Calculated properties

Ni3Si (Pm-3m), interstitial He, most stable site, He next to 3 Ni and 1 Si by r2SCAN -> shortest He-Ni interatomic distance 1.68 angstrom, shortest He-Si interatomic distance 2.14 angstrom, distance between the He atom and the closest Ni site of the perfect lattice 1.44 angstrom